Computed values

monoclinic Mg₂Nb₂O₇ in C2/m, no. 12 was studied in DFT-HSE06, where its net magnetization equals 0.00 μB per atom.

Within DFT-r2SCAN, LuY9Co8Al6 in Pm is found to have a net magnetization of 0.01 μB per atom.

Within r²SCAN+rVV10, tetragonal HgK₂S₄Sn in I4̄2m, no. 121 is found to have a net magnetization of 0.00 μB per atom.

Within DFT-r2SCAN, tetragonal Nb₂O₃Sr in I4/mmm, no. 139 is found to have a net magnetization of 0.00 μB per atom.